NbWSe3Te (P3m1)
functional: rev-vdW-DF2
remark: doubtful
average DOS within approximately ±0.4 eV of the Fermi level: 0.451 states/eV per atom

Hf3Se4Te2 (P-3m1), Br substituting for Te, 1 in 8
functional: r2SCAN+rVV10
average DOS within approximately ±0.4 eV of the Fermi level: 0.172 states/eV per atom

ordered Mo0.25W0.75 (Fm-3m)
functional: RPBE
average DOS within approximately ±0.4 eV of the Fermi level: 0.509 states/eV per atom

IrGa3 (P4_2/mnm), substitutional manganese on the iridium site, doped with 25% manganese
functional: PBE
average DOS within approximately ±0.4 eV of the Fermi level: 0.313 states/eV per atom